F-43m ZnTe(110) on Pnma SrZnO2(001) by r2SCAN+rVV10 with HSE06 band edges → VBM of ZnTe relative to SrZnO2 2.31 eV, CBM of ZnTe relative to SrZnO2 0.487 eV
Fd-3m Y2Ti2O7(100) on I222 Ag2BaSnS4(001) by r2SCAN+rVV10 with HSE06 band edges → VBM of Y2Ti2O7 relative to Ag2BaSnS4 -2.21 eV, CBM of Y2Ti2O7 relative to Ag2BaSnS4 0.968 eV
AlSb(100)/CaPtO3(011) interface by r2SCAN+rVV10 with HSE06 band edges → VBM of AlSb relative to CaPtO3 1.48 eV, CBM of AlSb relative to CaPtO3 -0.0775 eV
AlO2H(100)/CuInSe2(101) interface by r2SCAN+rVV10 with HSE06 band edges → VBM of AlO2H relative to CuInSe2 -2.77 eV, CBM of AlO2H relative to CuInSe2 4.34 eV
P-3m1 BaMg2Bi2(0001) on P3221 SiO2(01-11) by r2SCAN+rVV10 with HSE06 band edges → VBM of BaMg2Bi2 relative to SiO2 5.30 eV, CBM of BaMg2Bi2 relative to SiO2 -2.00 eV
P63mc GaN(11-20) on Pnma CaTiO3(010) by r2SCAN+rVV10 with HSE06 band edges → VBM of GaN relative to CaTiO3 2.10 eV, CBM of GaN relative to CaTiO3 1.37 eV
CuGaS2(110)/cubic CdS(110) interface by r2SCAN+rVV10 with HSE06 band edges → VBM of CuGaS2 relative to CdS 1.05 eV, CBM of CuGaS2 relative to CdS 1.13 eV
KNdTe2(0001)/Tl2O(0001) interface by r2SCAN+rVV10 with HSE06 band edges (remark: 4f levels left out) → VBM of KNdTe2 relative to Tl2O 1.24 eV, CBM of KNdTe2 relative to Tl2O 1.87 eV
AlInN2(100) [wurtzite (11-20)]/CdF2(110) interface by r2SCAN+rVV10 with HSE06 band edges → VBM of AlInN2 relative to CdF2 3.76 eV, CBM of AlInN2 relative to CdF2 1.05 eV
I41/a CaWO4(001) on P4/nmm WO3(001) by r2SCAN+rVV10 with HSE06 band edges → VBM of CaWO4 relative to WO3 -0.800 eV, CBM of CaWO4 relative to WO3 3.12 eV
Sr2Nb2O7(010)/SnO2(100) interface by r2SCAN+rVV10 with HSE06 band edges → VBM of Sr2Nb2O7 relative to SnO2 0.470 eV, CBM of Sr2Nb2O7 relative to SnO2 1.67 eV
InSe(0001) (P-6m2)/CaAgP(10-10) interface by r2SCAN+rVV10 with HSE06 band edges → VBM of InSe relative to CaAgP -1.59 eV, CBM of InSe relative to CaAgP -0.630 eV
GdNbO4(22-1)/CaMg2As2(0001) interface, lattice match 2 by r2SCAN+rVV10 with HSE06 band edges (remark: 4f levels left out) → VBM of GdNbO4 relative to CaMg2As2 -3.77 eV, CBM of GdNbO4 relative to CaMg2As2 -0.421 eV
BaSrTi2O6(100) [perovskite (110)]/SrTiO3(110) interface, lattice match 2 by r2SCAN+rVV10 with HSE06 band edges → VBM of BaSrTi2O6 relative to SrTiO3 0.202 eV, CBM of BaSrTi2O6 relative to SrTiO3 0.171 eV
TlErS2(0001)/BaMg2As2(0001) interface by r2SCAN+rVV10 with HSE06 band edges (remark: 4f levels left out) → VBM of TlErS2 relative to BaMg2As2 0.00104 eV, CBM of TlErS2 relative to BaMg2As2 0.240 eV
Pnma SrCaSi(001) on R-3m KNdS2(0001) by r2SCAN+rVV10 with HSE06 band edges (remark: 4f levels left out) → VBM of SrCaSi relative to KNdS2 3.08 eV, CBM of SrCaSi relative to KNdS2 0.848 eV
GdAlO3(001)/SiC(110) (F-43m) interface by r2SCAN+rVV10 with HSE06 band edges (remark: 4f levels left out) → VBM of GdAlO3 relative to SiC -3.02 eV, CBM of GdAlO3 relative to SiC 1.60 eV
LaGaO3(001)/InAs(110) interface by r2SCAN+rVV10 with HSE06 band edges → VBM of LaGaO3 relative to InAs -3.11 eV, CBM of LaGaO3 relative to InAs 2.10 eV
BiOBr(001)/CuInSe2(110) interface by r2SCAN+rVV10 with HSE06 band edges → VBM of BiOBr relative to CuInSe2 -2.41 eV, CBM of BiOBr relative to CuInSe2 -0.356 eV
ScNiSb(100)/Cu2HgSiTe4(001) interface by r2SCAN+rVV10 with HSE06 band edges → VBM of ScNiSb relative to Cu2HgSiTe4 0.682 eV, CBM of ScNiSb relative to Cu2HgSiTe4 0.348 eV
CsPbCl3(110)/SnO2(100) interface by r2SCAN+rVV10 with HSE06 band edges → VBM of CsPbCl3 relative to SnO2 2.81 eV, CBM of CsPbCl3 relative to SnO2 1.51 eV
RbNdSe2(0001)/Si(111) interface, lattice match 2 by r2SCAN+rVV10 with HSE06 band edges (remark: 4f levels left out) → VBM of RbNdSe2 relative to Si 0.415 eV, CBM of RbNdSe2 relative to Si 1.81 eV
Ge(100)/LaOS(201) interface by r2SCAN+rVV10 with HSE06 band edges → VBM of Ge relative to LaOS 1.28 eV, CBM of Ge relative to LaOS -0.561 eV
YCrO3(100)/GaSb(110) interface by r2SCAN+rVV10 with HSE06 band edges → VBM of YCrO3 relative to GaSb -2.30 eV, CBM of YCrO3 relative to GaSb 1.52 eV
ZnSiAs2(101)/WS2(0001) interface by r2SCAN+rVV10 with HSE06 band edges → VBM of ZnSiAs2 relative to WS2 0.289 eV, CBM of ZnSiAs2 relative to WS2 0.478 eV
KNdS2(10-14)/CuInSe2(110) interface by r2SCAN+rVV10 with HSE06 band edges (remark: 4f levels left out) → VBM of KNdS2 relative to CuInSe2 -1.39 eV, CBM of KNdS2 relative to CuInSe2 0.944 eV
Ba3As14(001)/ferroelectric orthorhombic HfO2(100) interface by r2SCAN+rVV10 with HSE06 band edges → VBM of Ba3As14 relative to HfO2 2.08 eV, CBM of Ba3As14 relative to HfO2 -2.20 eV
R3m BaTiO3(11-20) on Fd-3m Si(110) by r2SCAN+rVV10 with HSE06 band edges → VBM of BaTiO3 relative to Si -3.15 eV, CBM of BaTiO3 relative to Si -0.602 eV
P-3m1 ZrS2(0001) on R-3m BaGeF6(11-20) by r2SCAN+rVV10 with HSE06 band edges → VBM of ZrS2 relative to BaGeF6 3.98 eV, CBM of ZrS2 relative to BaGeF6 -2.91 eV
MgSb2O6(101)/trigonal SiO2(10-10) interface by r2SCAN+rVV10 with HSE06 band edges → VBM of MgSb2O6 relative to SiO2 0.576 eV, CBM of MgSb2O6 relative to SiO2 -4.02 eV
LaSF(001)/Ge(100) interface by r2SCAN+rVV10 with HSE06 band edges → VBM of LaSF relative to Ge -2.65 eV, CBM of LaSF relative to Ge -0.972 eV
In6WO12(0001)/Mg3Sb2(0001) interface by r2SCAN+rVV10 with HSE06 band edges → VBM of In6WO12 relative to Mg3Sb2 -3.72 eV, CBM of In6WO12 relative to Mg3Sb2 -0.515 eV